Simulation summary

We ran MACE-MPA-0 (machine-learned potential) on LaCoAs [I41md, #109] (at the lattice parameters of LaPtAs) and found that its VRH shear modulus G is 33.17 GPa, its VRH-averaged elastic modulus E is 81.33 GPa, its second-order elastic constant C11 is 90.79 GPa, its second-order elastic constant C12 is 26.07 GPa, its second-order elastic constant C13 is 26.64 GPa and its second-order elastic constant C33 is 106.3 GPa.